Relaxed structures from a DFT study of an ordered monolayer of the carboxylic acid C7H6O2 (R-COOH → RCOO* + ½ H2, R = phenyl) on bare WC(0001), ending in W

They can include metastable forms, forms that only their symmetry keeps from distorting, and reference structures, such as a clean host or a free molecule. Many lattices were held, and may come from another functional. Learned potentials proposed many of the starting structures, and made any amorphous part.

A slab (32 C, 10 H, 4 O and 24 W atoms), relaxed in rev-vdW-DF2 with the first 18 atoms held:
70
Lattice="-7.5529 -4.3607 0 2.5176 -4.3607 0 0 0 36" pbc="T T F"
W -5.035 -5.814 1
W -2.518 -4.361 1
W -5.035 -2.907 1
W 0 -2.907 1
W -2.518 -1.454 1
W 0 0 1
C -3.357 -5.814 2.416
C -5.875 -4.361 2.416
C -0.839 -4.361 2.416
C -3.357 -2.907 2.416
C 1.678 -2.907 2.416
C -0.839 -1.454 2.416
W -5.035 -5.814 3.833
W -2.518 -4.361 3.833
W -5.035 -2.907 3.833
W 0 -2.907 3.833
W -2.518 -1.454 3.833
W 0 0 3.833
C -3.355 -5.813 5.253
C -5.876 -4.362 5.253
C -0.837 -4.36 5.261
C -3.354 -2.906 5.257
C 1.677 -2.909 5.257
C -0.841 -1.455 5.261
W -5.036 -5.816 6.673
W 0.002 -5.81 6.696
W -2.511 -4.358 6.684
W -5.032 -2.907 6.673
W -0.004 -2.907 6.696
W -0.005 -0.005 6.684
C -3.353 -5.801 8.092
C -5.89 -4.358 8.094
C -0.831 -4.365 8.144
C -3.337 -2.908 8.122
C 1.669 -2.924 8.123
C -0.839 -1.462 8.144
W -2.541 -7.262 9.439
W -5.029 -5.792 9.44
W -5.016 -8.698 9.542
W -2.548 -4.364 9.541
W -2.544 -1.491 9.55
W 0.046 -2.903 9.551
O 2.307 -4.113 11.612
O -2.624 -4.049 11.612
O 0.329 -3.026 11.631
O -2.579 -1.793 11.627
C 1.368 -3.496 12.234
C -2.686 -2.926 12.232
H -3.221 -5.095 13.749
H -6.546 -4.106 13.741
C 1.533 -3.261 13.679
C -2.964 -2.948 13.678
H -0.294 -5.169 13.894
H -0.4 -2.332 13.904
C -4.829 -8.001 14.323
C -3.221 -4.169 14.328
C 0.506 -2.653 14.419
C -2.976 -1.752 14.414
C -4.685 -7.793 15.693
C -3.458 -4.186 15.701
C -0.674 -6.139 15.789
C 0.647 -2.469 15.791
H -3.655 -5.138 16.198
H -6.274 -3.729 16.185
C -5.726 -7.221 16.432
H -0.668 -5.202 16.351
C -3.429 -2.996 16.436
H -0.164 -2.003 16.356
H -5.614 -7.072 17.509
H -3.601 -3.017 17.516

A slab (32 C, 10 H, 4 O and 24 W atoms), relaxed in rev-vdW-DF2 with the first 18 atoms held:
70
Lattice="-7.5529 -4.3607 0 2.5176 -4.3607 0 0 0 36" pbc="T T F"
W -5.035 -5.814 1
W -2.518 -4.361 1
W -5.035 -2.907 1
W 0 -2.907 1
W -2.518 -1.454 1
W 0 0 1
C -3.357 -5.814 2.416
C -5.875 -4.361 2.416
C -0.839 -4.361 2.416
C -3.357 -2.907 2.416
C 1.678 -2.907 2.416
C -0.839 -1.454 2.416
W -5.035 -5.814 3.833
W -2.518 -4.361 3.833
W -5.035 -2.907 3.833
W 0 -2.907 3.833
W -2.518 -1.454 3.833
W 0 0 3.833
C -3.354 -5.813 5.252
C -5.876 -4.362 5.253
C -0.836 -4.36 5.261
C -3.353 -2.904 5.256
C 1.676 -2.91 5.257
C -0.841 -1.456 5.262
W -5.038 -5.815 6.673
W 0.002 -5.81 6.697
W -2.511 -4.358 6.682
W -5.032 -2.908 6.672
W -0.003 -2.907 6.697
W -0.006 -0.004 6.686
C -3.351 -5.802 8.089
C -5.888 -4.361 8.098
C -0.832 -4.358 8.139
C -3.339 -2.904 8.119
C 1.671 -2.921 8.114
C -0.841 -1.461 8.159
W -2.538 -7.268 9.438
W -5.004 -5.816 9.444
W -5.005 -8.703 9.542
W -2.546 -4.359 9.533
W -0.042 -5.833 9.554
W 0.038 -2.9 9.552
O -2.619 -4.056 11.594
O 0.119 -2.556 11.636
O -2.653 -1.798 11.641
O 0.062 -0.3 11.597
C -2.707 -2.945 12.231
C 0.154 -1.413 12.231
H -4.493 -7.916 13.71
H -3.133 -5.171 13.683
C -2.941 -3.019 13.682
C 0.357 -1.347 13.687
H 0.263 -3.474 13.936
H -0.322 -5.255 13.954
C -7.006 -4.465 14.316
C -3.147 -4.267 14.296
C 0.378 -2.522 14.452
C -2.969 -1.851 14.458
C -6.817 -4.407 15.693
C -3.361 -4.337 15.67
C 0.549 -2.457 15.831
C -3.165 -1.929 15.833
H -3.527 -5.307 16.142
H -4.144 -7.801 16.177
H -0.667 -5.376 16.431
H 0.562 -3.375 16.421
C -3.359 -3.172 16.443
C -6.826 -5.579 16.456
H -6.681 -5.53 17.538
H -3.52 -3.231 17.523

A slab (32 C, 10 H, 4 O and 24 W atoms), relaxed in rev-vdW-DF2 with the first 18 atoms held:
70
Lattice="-5.0353 5.8142 0 -5.0353 -2.9071 0 0 0 36" pbc="T T F"
W -2.518 -1.453 1
W -5.035 0 1
W 0 0 1
W -7.553 1.454 1
W -2.518 1.454 1
W -5.035 2.907 1
C -5.875 -1.453 2.416
C -3.357 0 2.416
C -5.875 1.454 2.416
C -8.392 2.907 2.416
C -3.357 2.907 2.416
C -5.875 4.361 2.416
W -2.518 -1.453 3.833
W -5.035 0 3.833
W 0 0 3.833
W -7.553 1.454 3.833
W -2.518 1.454 3.833
W -5.035 2.907 3.833
C -5.873 -1.454 5.258
C -3.357 -0.002 5.258
C -5.874 1.454 5.257
C -8.392 2.908 5.258
C -3.356 2.908 5.256
C -5.874 4.362 5.257
W -5.033 -2.904 6.691
W -2.52 -1.455 6.69
W -5.036 -0.003 6.688
W -7.554 1.458 6.687
W -2.514 1.451 6.685
W -5.038 2.909 6.682
C -5.862 -1.451 8.127
C -3.369 -0.016 8.122
C -5.886 1.441 8.123
C -8.397 2.914 8.128
C -3.349 2.92 8.102
C -5.883 4.376 8.122
W -5.016 2.897 9.447
W -5.036 0.029 9.549
W -0.023 -0.007 9.546
W -7.554 1.449 9.545
W -2.552 1.459 9.454
W -7.527 4.351 9.549
O -0.337 -0.089 11.621
O -5.287 0.208 11.641
O -7.31 1.222 11.635
O -7.247 4.462 11.631
C -1.276 -0.714 12.241
C -6.299 0.718 12.249
C -1.272 -0.702 13.713
C -6.295 0.739 13.724
H -4.923 -1.961 13.835
H -4.138 0.75 13.865
H -7.692 3.466 13.868
H -3.417 3.64 13.872
C -0.483 0.231 14.405
C -7.51 0.736 14.428
C -5.078 0.761 14.424
C -7.091 4.189 14.424
C -0.492 0.245 15.798
C -7.503 0.732 15.821
C -5.08 0.802 15.816
C -7.074 4.196 15.816
H -4.936 -1.917 16.332
H -4.129 0.837 16.354
H -7.661 3.459 16.366
H -3.417 3.617 16.363
C -1.263 -0.681 16.506
C -6.29 0.775 16.516
H -1.26 -0.673 17.599
H -6.288 0.788 17.609

A slab (32 C, 10 H, 4 O and 24 W atoms), relaxed in rev-vdW-DF2 with the first 18 atoms held:
70
Lattice="-5.0353 5.8142 0 -5.0353 -2.9071 0 0 0 36" pbc="T T F"
W -2.518 -1.453 1
W -5.035 0 1
W 0 0 1
W -7.553 1.454 1
W -2.518 1.454 1
W -5.035 2.907 1
C -5.875 -1.453 2.416
C -3.357 0 2.416
C -5.875 1.454 2.416
C -8.392 2.907 2.416
C -3.357 2.907 2.416
C -5.875 4.361 2.416
W -2.518 -1.453 3.833
W -5.035 0 3.833
W 0 0 3.833
W -7.553 1.454 3.833
W -2.518 1.454 3.833
W -5.035 2.907 3.833
C -5.874 -1.451 5.259
C -3.357 -0.003 5.261
C -5.873 1.454 5.265
C -8.391 2.908 5.262
C -3.356 2.91 5.259
C -5.874 4.362 5.262
W -5.036 -0.002 6.689
W -2.518 1.449 6.677
W -7.551 1.459 6.688
W -5.038 2.912 6.686
W -7.553 4.356 6.691
W -5.034 5.813 6.684
C -5.869 -1.473 8.114
C -3.358 -0.026 8.127
C -8.401 2.919 8.134
C -3.361 2.907 8.094
C -5.88 4.37 8.142
C -5.861 1.468 8.165
W -2.543 1.449 9.437
W -5.057 -0.035 9.487
W -7.597 1.438 9.485
W -4.965 2.971 9.521
W -5.039 -2.901 9.55
W -2.515 -1.44 9.565
O -6.324 0.831 11.148
O -2.266 -1.211 11.641
O -0.284 -0.117 11.644
O -5.116 2.656 11.639
C -5.744 1.64 12.048
C -1.278 -0.655 12.253
H -7.183 -0.401 13.074
C -5.866 1.278 13.45
C -1.299 -0.621 13.727
C -6.663 0.183 13.837
H -3.425 -0.969 13.858
H -9.248 2.648 13.884
H -4.565 2.871 14.113
C -2.502 -0.821 14.424
C -5.189 2.034 14.426
C -5.142 5.405 14.44
C -6.782 -0.14 15.185
H -2.352 1.908 15.481
C -2.507 -0.81 15.818
C -5.324 1.709 15.77
C -5.15 5.384 15.833
C -6.119 0.622 16.153
H -3.451 -0.938 16.353
H -9.248 2.607 16.38
C -1.314 -0.627 16.526
H -4.805 2.305 16.524
H -6.218 0.362 17.21
H -1.32 -0.636 17.619

A slab (32 C, 10 H, 4 O and 24 W atoms), relaxed in rev-vdW-DF2 with the first 18 atoms held:
70
Lattice="-7.5529 -4.3607 0 2.5176 -4.3607 0 0 0 36" pbc="T T F"
W -5.035 -5.814 1
W -2.518 -4.361 1
W -5.035 -2.907 1
W 0 -2.907 1
W -2.518 -1.454 1
W 0 0 1
C -3.357 -5.814 2.416
C -5.875 -4.361 2.416
C -0.839 -4.361 2.416
C -3.357 -2.907 2.416
C 1.678 -2.907 2.416
C -0.839 -1.454 2.416
W -5.035 -5.814 3.833
W -2.518 -4.361 3.833
W -5.035 -2.907 3.833
W 0 -2.907 3.833
W -2.518 -1.454 3.833
W 0 0 3.833
C -5.872 -7.269 5.26
C -3.358 -5.817 5.256
C -5.875 -4.363 5.26
C -0.837 -4.36 5.254
C -3.356 -2.906 5.257
C -0.837 -1.451 5.259
W -5.037 -5.814 6.687
W 0.004 -5.81 6.678
W -7.552 -4.36 6.694
W -2.515 -4.369 6.671
W -5.039 -2.911 6.683
W 0.001 -2.903 6.68
C -3.369 -5.828 8.119
C -5.882 -4.365 8.141
C -0.831 -4.349 8.097
C -3.362 -2.899 8.109
C 1.68 -2.911 8.134
C -0.834 -1.444 8.136
W -2.511 -4.376 9.447
W -5.035 -5.829 9.526
W -0.031 -5.809 9.519
W -4.999 -2.895 9.53
W -0.031 -2.907 9.518
W -5.039 -8.693 9.56
C -3.226 -2.989 11.197
H -2.658 -4.018 11.369
O -0.116 -2.762 11.517
O -5.147 -6.115 11.573
O -5.15 -8.361 11.651
C -2.359 -1.871 11.751
C -4.561 -3.142 11.852
H -4.939 -4.158 11.968
C -5.261 -7.215 12.239
C -1.047 -2.338 12.341
C -0.462 -5.284 12.619
C -2.456 -6.562 12.793
C -1.761 -5.385 13.074
H 0.18 -4.523 13.057
H -3.305 -6.805 13.426
O -0.915 -2.4 13.566
C -5.434 -7.107 13.703
H -5.33 -4.944 13.7
H -2.141 -4.665 13.803
H -0.475 -0.519 14.074
C -5.425 -5.839 14.314
C 2.007 -3.885 14.511
C -5.52 -5.719 15.695
C 1.856 -3.758 15.891
H -5.496 -4.728 16.152
C -5.677 -6.859 16.491
H 1.746 -4.66 16.497
H -5.773 -6.762 17.574

A slab (35 C, 10 H, 4 O and 28 W atoms), relaxed in rev-vdW-DF2 with the first 21 atoms held:
77
Lattice="-7.5529 -7.2678 0 2.5176 -4.3607 0 0 0 36" pbc="T T F"
W -5.035 -8.721 1
W -2.518 -7.268 1
W -5.035 -5.814 1
W 0 -5.814 1
W -2.518 -4.361 1
W 0 -2.907 1
W 0 0 1
C -3.357 -8.721 2.416
C -5.874 -7.268 2.416
C -0.839 -7.268 2.416
C -3.357 -5.814 2.416
C -0.839 -4.361 2.416
C 1.678 -2.907 2.416
C -0.839 -1.454 2.416
W -5.035 -8.721 3.833
W -2.518 -7.268 3.833
W -5.035 -5.814 3.833
W 0 -5.814 3.833
W -2.518 -4.361 3.833
W 0 -2.907 3.833
W 0 0 3.833
C -5.872 -10.172 5.257
C -3.357 -8.723 5.264
C -5.873 -7.266 5.262
C -0.843 -7.271 5.259
C -3.359 -5.818 5.261
C -0.84 -4.362 5.252
C -0.838 -1.451 5.258
W -5.032 -11.622 6.685
W -5.035 -8.719 6.694
W -2.523 -7.272 6.691
W -5.035 -5.815 6.699
W 0 -5.812 6.672
W -2.516 -4.37 6.677
W 0.003 -2.906 6.673
C -3.358 -8.723 8.145
C -0.847 -7.264 8.114
C -3.367 -5.824 8.143
C -0.83 -4.352 8.098
C 1.677 -2.904 8.11
C -0.833 -1.444 8.114
C -5.884 -7.268 8.152
W -5.018 -8.732 9.536
W -2.472 -7.256 9.535
W -5.037 -5.828 9.549
W -0.029 -5.807 9.489
W -2.499 -4.355 9.474
W 2.459 -4.36 9.549
W -0.02 -2.903 9.521
C -0.58 -7.273 11.283
C -0.88 -1.558 11.329
H -2.463 -3.901 11.422
O -0.105 -2.668 11.528
O -0.284 -0.342 11.547
O -5.091 -8.427 11.574
O -5.238 -6.182 11.617
C 0.203 -6.062 11.738
C -1.905 -7.419 11.935
H -2.353 -8.418 11.965
C -5.314 -7.327 12.204
C -0.322 -5.193 12.709
C -2.336 -6.493 12.888
H 0.319 -4.371 13.031
C -1.581 -5.378 13.266
H -3.27 -6.692 13.415
H -5.962 -9.524 13.573
C -5.652 -7.392 13.633
H -5.442 -5.266 13.962
H -1.951 -4.694 14.034
C -5.978 -8.633 14.206
C -5.678 -6.229 14.42
C -6.337 -8.701 15.549
C -6.015 -6.31 15.769
H 0.954 -2.398 15.991
C -6.351 -7.543 16.335
H -3.518 -9.763 16.377
H -6.627 -7.602 17.39

A slab (35 C, 10 H, 4 O and 28 W atoms), relaxed in rev-vdW-DF2 with the first 21 atoms held:
77
Lattice="-7.5529 -7.2678 0 2.5176 -4.3607 0 0 0 36" pbc="T T F"
W -5.035 -8.721 1
W -2.518 -7.268 1
W -5.035 -5.814 1
W 0 -5.814 1
W -2.518 -4.361 1
W 0 -2.907 1
W 0 0 1
C -3.357 -8.721 2.416
C -5.874 -7.268 2.416
C -0.839 -7.268 2.416
C -3.357 -5.814 2.416
C -0.839 -4.361 2.416
C 1.678 -2.907 2.416
C -0.839 -1.454 2.416
W -5.035 -8.721 3.833
W -2.518 -7.268 3.833
W -5.035 -5.814 3.833
W 0 -5.814 3.833
W -2.518 -4.361 3.833
W 0 -2.907 3.833
W 0 0 3.833
C -3.36 -8.723 5.256
C -5.879 -7.272 5.26
C -0.836 -7.266 5.254
C -3.357 -5.815 5.252
C -0.835 -4.358 5.259
C 1.676 -2.909 5.263
C -0.837 -1.454 5.263
W -5.041 -8.725 6.692
W -2.518 -7.269 6.674
W -5.041 -5.816 6.678
W 0.006 -5.812 6.687
W -2.512 -4.358 6.676
W 2.514 -4.362 6.701
W 0.003 -2.904 6.701
C -3.37 -8.722 8.111
C -5.88 -7.283 8.117
C -0.834 -7.255 8.1
C -3.357 -5.811 8.088
C -0.824 -4.36 8.128
C -0.833 -1.453 8.141
C 1.679 -2.914 8.164
W -2.557 -4.359 9.449
W -2.515 -7.276 9.461
W -4.987 -5.807 9.454
W -0.023 -5.812 9.543
W -5.012 -8.702 9.55
W -7.513 -7.263 9.555
W -0.043 -2.927 9.559
O -4.911 -11.279 11.634
O -4.972 -9.025 11.596
O -0.105 -5.505 11.595
O -0.138 -3.25 11.642
C -4.871 -10.137 12.232
C -0.2 -4.395 12.234
C -4.637 -10.07 13.682
H -4.402 -7.922 13.689
H -0.699 -6.614 13.674
C -0.467 -4.465 13.679
H 0.271 -0.566 13.942
H -0.336 -2.342 13.953
C -4.398 -8.829 14.297
C -0.718 -5.709 14.285
C -7.135 -6.882 14.45
C -0.498 -3.297 14.453
C -0.985 -5.773 15.65
C -4.16 -8.77 15.668
C -6.918 -6.816 15.822
C -0.746 -3.368 15.82
H -3.975 -7.803 16.142
H -1.178 -6.743 16.116
C -4.172 -9.94 16.435
H -6.903 -7.733 16.415
C -0.989 -4.607 16.422
H -0.771 -2.453 16.416
H -3.995 -9.889 17.512
H -1.189 -4.662 17.495

A slab (35 C, 10 H, 4 O and 28 W atoms), relaxed in rev-vdW-DF2 with the first 21 atoms held:
77
Lattice="-7.5529 -7.2678 0 2.5176 -4.3607 0 0 0 36" pbc="T T F"
W -5.035 -8.721 1
W -2.518 -7.268 1
W -5.035 -5.814 1
W 0 -5.814 1
W -2.518 -4.361 1
W 0 -2.907 1
W 0 0 1
C -3.357 -8.721 2.416
C -5.874 -7.268 2.416
C -0.839 -7.268 2.416
C -3.357 -5.814 2.416
C -0.839 -4.361 2.416
C 1.678 -2.907 2.416
C -0.839 -1.454 2.416
W -5.035 -8.721 3.833
W -2.518 -7.268 3.833
W -5.035 -5.814 3.833
W 0 -5.814 3.833
W -2.518 -4.361 3.833
W 0 -2.907 3.833
W 0 0 3.833
C -3.352 -8.723 5.262
C -5.873 -7.268 5.258
C -0.84 -7.267 5.265
C -3.352 -5.816 5.265
C -0.842 -4.359 5.262
C 1.678 -2.908 5.257
C -0.845 -1.454 5.259
W -5.033 -8.725 6.675
W -2.512 -7.272 6.695
W -5.027 -5.819 6.687
W -0.005 -5.81 6.692
W -2.514 -4.357 6.693
W 2.514 -4.362 6.677
W -0.006 -2.905 6.685
C -3.352 -8.739 8.122
C -5.877 -7.278 8.104
C -0.828 -7.261 8.142
C -0.836 -4.347 8.137
C 1.657 -2.907 8.108
C -0.856 -1.461 8.126
C -3.341 -5.807 8.155
W -7.533 -7.248 9.448
W -5.031 -8.753 9.453
W -2.514 -7.314 9.505
W -5.071 -5.853 9.505
W 0.012 -5.785 9.548
W -2.514 -4.338 9.531
W -0.001 -2.862 9.555
O -3.727 -6.529 11.202
O 0.276 -5.912 11.627
O -2.674 -4.595 11.649
O -0.258 -2.641 11.625
C -3.275 -5.621 12.076
C -1.231 -2.064 12.238
H -4.316 -7.865 13.156
C -3.542 -5.867 13.485
C -1.171 -1.959 13.706
H 0.799 -2.829 13.839
C -4.096 -7.095 13.899
H -0.612 -5.431 13.86
H -2.857 -3.911 14.1
C 0.257 -5.789 14.416
C -3.268 -4.864 14.434
C -0.037 -2.41 14.403
C -4.35 -7.314 15.249
H -4.775 -8.267 15.57
C 0.29 -5.736 15.807
C -3.535 -5.091 15.779
C -0.005 -2.337 15.794
C -4.072 -6.317 16.19
H 0.872 -2.704 16.335
H -0.568 -5.332 16.351
H -3.332 -4.302 16.507
C -1.1 -1.829 16.5
H -4.281 -6.493 17.248
H -1.075 -1.787 17.592

A slab (35 C, 10 H, 4 O and 28 W atoms), relaxed in rev-vdW-DF2 with the first 21 atoms held:
77
Lattice="-5.0353 5.8142 0 -2.5176 -7.2678 0 0 0 36" pbc="T T F"
W -2.518 -4.361 1
W -5.035 -2.907 1
W -2.518 -1.454 1
W -5.035 0 1
W 0 0 1
W -2.518 1.454 1
W -5.035 2.907 1
C -3.357 -5.814 2.416
C -3.357 -2.907 2.416
C -5.875 -1.454 2.416
C -0.839 -1.454 2.416
C -3.357 0 2.416
C -5.875 1.454 2.416
C -3.357 2.907 2.416
W -2.518 -4.361 3.833
W -5.035 -2.907 3.833
W -2.518 -1.454 3.833
W -5.035 0 3.833
W 0 0 3.833
W -2.518 1.454 3.833
W -5.035 2.907 3.833
C -3.355 -5.811 5.258
C -3.354 -2.909 5.26
C -5.874 -1.451 5.257
C -0.838 -1.455 5.26
C -3.357 -0.001 5.258
C -5.874 1.454 5.264
C -3.36 2.908 5.256
W -2.513 -4.358 6.698
W -5.031 -2.905 6.68
W -2.517 -1.457 6.688
W -5.039 0.006 6.688
W 0 -0.001 6.683
W -2.519 1.452 6.678
W -5.04 2.906 6.696
C -3.35 -5.805 8.103
C -3.338 -2.905 8.133
C -0.853 -1.466 8.131
C -5.865 -1.441 8.107
C -3.365 -0.016 8.115
C -3.37 2.907 8.095
C -5.872 1.45 8.169
W -5.057 -2.931 9.447
W -2.5 1.464 9.449
W -7.55 -1.454 9.464
W -2.528 -1.396 9.54
W -5.016 -0.039 9.54
W -2.564 -4.37 9.571
W -5.002 2.925 9.569
O -2.234 -4.203 11.61
O -2.765 -1.246 11.639
O -4.783 -0.221 11.634
O -5.315 2.722 11.609
C -3.777 -0.738 12.248
C -6.29 2.164 12.235
C -3.783 -0.743 13.722
C -6.289 2.16 13.703
H -3.246 -4.473 13.844
H -4.297 2.982 13.85
H -5.917 -1.045 13.85
H -1.649 -0.444 13.872
C -2.378 -4.119 14.406
C -4.989 -0.922 14.415
C -2.582 -0.571 14.427
C -5.166 2.625 14.409
C -2.377 -4.114 15.798
C -4.987 -0.952 15.808
C -2.597 -0.555 15.82
C -5.169 2.616 15.801
H -3.259 -4.464 16.342
H -5.924 -1.106 16.348
H -4.289 2.966 16.348
H -1.665 -0.406 16.37
C -3.795 -0.757 16.511
C -6.292 2.157 16.498
H -3.8 -0.763 17.604
H -6.293 2.157 17.591

A slab (19 C, 5 H, 2 O and 16 W atoms), relaxed in rev-vdW-DF2 with the first 12 atoms held:
42
Lattice="-5.0353 -2.9071 0 2.5176 -4.3607 0 0 0 36" pbc="T T F"
W -2.518 -4.361 1
W 0 -2.907 1
W -2.518 -1.454 1
W 0 0 1
C -0.839 -4.361 2.416
C -3.357 -2.907 2.416
C 1.678 -2.907 2.416
C -0.839 -1.454 2.416
W -2.518 -4.361 3.833
W 0 -2.907 3.833
W -2.518 -1.454 3.833
W 0 0 3.833
C -3.356 -5.814 5.257
C -0.841 -4.363 5.258
C -3.359 -2.906 5.257
C -0.838 -1.451 5.259
W 0 -5.813 6.685
W -2.516 -4.36 6.683
W -0.004 -2.905 6.681
W 0 -0.001 6.691
C -0.832 -4.367 8.125
C -3.354 -2.899 8.119
C 1.664 -2.905 8.111
C -0.838 -1.447 8.135
W -2.508 -7.235 9.526
W -2.54 -4.383 9.468
W -0.003 -2.893 9.52
W -2.522 -1.488 9.558
C 0.704 -4.306 11.372
O 0.169 -5.546 11.536
O -0.192 -3.26 11.491
H -3.188 -4.772 11.698
C 1.966 -4.012 12.124
C -2.654 -5.569 12.261
H -0.386 -1.643 12.926
C -0.039 -0.614 13.018
C -1.778 -5.199 13.278
H -1.482 -4.153 13.369
C -4.203 -3.137 14.034
C -1.305 -6.159 14.173
H -3.835 -3.887 14.736
H -0.636 -5.86 14.983

A slab (19 C, 5 H, 2 O and 16 W atoms), relaxed in rev-vdW-DF2 with the first 12 atoms held:
42
Lattice="-5.0353 -2.9071 0 2.5176 -4.3607 0 0 0 36" pbc="T T F"
W -2.518 -4.361 1
W 0 -2.907 1
W -2.518 -1.454 1
W 0 0 1
C -0.839 -4.361 2.416
C -3.357 -2.907 2.416
C 1.678 -2.907 2.416
C -0.839 -1.454 2.416
W -2.518 -4.361 3.833
W 0 -2.907 3.833
W -2.518 -1.454 3.833
W 0 0 3.833
C -0.84 -4.359 5.257
C -3.356 -2.908 5.258
C 1.679 -2.907 5.258
C -0.839 -1.452 5.257
W -2.515 -7.265 6.688
W -0.003 -5.814 6.685
W -2.521 -4.359 6.69
W 0.003 -2.907 6.685
C -3.34 -5.813 8.136
C -0.856 -4.361 8.117
C -3.366 -2.917 8.126
C -0.83 -1.44 8.106
W -0.013 -2.915 9.461
W -2.483 -1.457 9.462
W 2.497 -4.358 9.555
W -2.505 -4.343 9.558
O -2.567 -6.942 11.632
O -2.476 -4.69 11.628
C -2.533 -5.814 12.25
C -2.573 -5.808 13.721
H -2.154 -3.695 13.864
H -0.484 -0.651 13.864
C -2.351 -4.612 14.425
C 2.196 -4.088 14.424
C -2.389 -4.608 15.817
C 2.142 -4.072 15.816
H -2.216 -3.677 16.361
H -0.587 -0.635 16.36
C -2.664 -5.789 16.514
H -2.701 -5.782 17.606

A slab (19 C, 5 H, 2 O and 16 W atoms), relaxed in rev-vdW-DF2 with the first 12 atoms held:
42
Lattice="-5.0353 2.9071 0 0 -5.8142 0 0 0 36" pbc="T T F"
W 0 -2.907 1
W -2.518 -1.453 1
W 0 0 1
W -2.518 1.454 1
C -0.839 -4.361 2.416
C -3.357 -2.907 2.416
C -0.839 -1.453 2.416
C -3.357 0 2.416
W 0 -2.907 3.833
W -2.518 -1.453 3.833
W 0 0 3.833
W -2.518 1.454 3.833
C -0.84 -4.362 5.259
C -3.356 -2.907 5.258
C -0.839 -1.453 5.257
C -3.356 0 5.257
W 0 -2.907 6.684
W -2.517 -1.453 6.684
W 0 0 6.687
W -2.518 1.454 6.688
C -0.849 -4.377 8.119
C -3.365 -2.922 8.132
C -0.832 -1.44 8.115
C -3.351 0.011 8.116
W -0.012 -2.926 9.462
W -2.514 -1.457 9.458
W -2.524 -4.351 9.559
W -5.024 -2.902 9.559
O -4.738 -3.025 11.641
O -2.855 1.542 11.635
C -3.801 2.156 12.255
C -3.809 2.136 13.727
H -0.067 -4.864 13.889
H -2.52 0.408 13.85
C -4.546 -2.718 14.44
C -3.086 1.15 14.418
C -4.543 -2.738 15.833
C -3.114 1.118 15.81
H -2.571 0.335 16.344
H -0.063 -4.883 16.384
C -3.836 2.084 16.52
H -3.848 2.063 17.612

A slab (19 C, 5 H, 2 O and 16 W atoms), relaxed in rev-vdW-DF2 with the first 12 atoms held:
42
Lattice="-5.0353 2.9071 0 0 -5.8142 0 0 0 36" pbc="T T F"
W 0 -2.907 1
W -2.518 -1.453 1
W 0 0 1
W -2.518 1.454 1
C -0.839 -4.361 2.416
C -3.357 -2.907 2.416
C -0.839 -1.453 2.416
C -3.357 0 2.416
W 0 -2.907 3.833
W -2.518 -1.453 3.833
W 0 0 3.833
W -2.518 1.454 3.833
C -0.84 -4.362 5.267
C -3.357 -2.908 5.271
C -0.838 -1.453 5.266
C -3.357 0.002 5.266
W -0.001 -2.909 6.679
W -2.517 -1.453 6.685
W -2.52 1.455 6.688
W -5.033 2.906 6.688
C -0.842 -4.366 8.134
C -0.844 -1.461 8.12
C -3.361 -0.008 8.12
C -3.348 -2.892 8.175
W -0.012 -2.927 9.463
W -2.477 -1.383 9.531
W -0.04 -0.015 9.501
W -2.51 1.41 9.502
O -3.738 -3.576 11.153
O -2.648 -1.68 11.654
C -3.244 -2.715 12.059
H -4.494 0.935 13.088
C -3.429 -3.03 13.465
C -4.106 1.61 13.854
H -2.401 -1.246 14.13
C -2.924 -2.152 14.446
C -4.272 1.325 15.206
H -4.797 0.414 15.504
C -3.097 -2.448 15.793
C -3.77 -3.615 16.177
H -2.705 -1.766 16.551
H -3.903 1.971 17.237

A slab (19 C, 5 H, 2 O and 16 W atoms), relaxed in rev-vdW-DF2 with the first 12 atoms held:
42
Lattice="-5.0353 -2.9071 0 2.5176 -4.3607 0 0 0 36" pbc="T T F"
W -2.518 -4.361 1
W 0 -2.907 1
W -2.518 -1.454 1
W 0 0 1
C -0.839 -4.361 2.416
C -3.357 -2.907 2.416
C 1.678 -2.907 2.416
C -0.839 -1.454 2.416
W -2.518 -4.361 3.833
W 0 -2.907 3.833
W -2.518 -1.454 3.833
W 0 0 3.833
C -0.839 -4.357 5.259
C -3.356 -2.905 5.264
C 1.678 -2.908 5.265
C -0.84 -1.453 5.26
W -2.513 -4.361 6.687
W 2.512 -4.357 6.692
W 0.005 -2.904 6.69
W -2.514 -1.456 6.679
C -3.347 -5.812 8.141
C -0.829 -4.363 8.105
C -3.375 -2.9 8.112
C -0.847 -1.459 8.129
W -0.029 -5.781 9.478
W 2.412 -4.404 9.528
W -2.517 -4.295 9.502
W 0.053 -2.97 9.523
O -3.44 -2.861 10.867
O 0.064 -1.633 11.235
C -3.6 -4.292 11.391
C -2.988 -4.549 12.702
H 1.117 -3.597 12.838
H -1.899 -2.678 12.829
C -3.229 -5.797 13.309
C -2.095 -3.645 13.299
C -2.568 -6.136 14.487
C -1.454 -3.989 14.488
H 2.294 -4.209 14.94
H -0.763 -3.279 14.949
C -1.679 -5.235 15.081
H -1.158 -5.507 16.002

A slab (19 C, 5 H, 2 O and 16 W atoms), relaxed in rev-vdW-DF2 with the first 12 atoms held:
42
Lattice="-5.0353 -2.9071 0 2.5176 -4.3607 0 0 0 36" pbc="T T F"
W -2.518 -4.361 1
W 0 -2.907 1
W -2.518 -1.454 1
W 0 0 1
C -0.839 -4.361 2.416
C -3.357 -2.907 2.416
C 1.678 -2.907 2.416
C -0.839 -1.454 2.416
W -2.518 -4.361 3.833
W 0 -2.907 3.833
W -2.518 -1.454 3.833
W 0 0 3.833
C -0.839 -4.36 5.259
C -3.357 -2.906 5.26
C 1.677 -2.906 5.258
C -0.84 -1.456 5.26
W -2.513 -4.366 6.682
W 2.511 -4.362 6.678
W -0.004 -2.905 6.69
W -2.512 -1.45 6.687
C -0.826 -4.359 8.133
C -3.357 -2.895 8.113
C 1.667 -2.907 8.119
C -0.836 -1.462 8.141
W -2.509 -7.243 9.493
W -2.522 -4.352 9.475
W -2.534 -1.469 9.53
W 0.025 -2.931 9.559
C -3.436 -2.944 11.264
H -2.978 -4.003 11.422
O 0.155 -2.972 11.59
C -4.842 -2.848 11.73
C -2.505 -1.968 11.906
H -0.382 -0.852 11.892
H -1.479 -2.315 12.007
C -2.712 -6.091 12.525
C 0.874 -2.861 12.701
C -0.439 -5.466 12.897
C -1.798 -5.251 13.141
H 0.301 -4.987 13.541
H -2.146 -4.478 13.829
O 0.401 -2.459 13.764
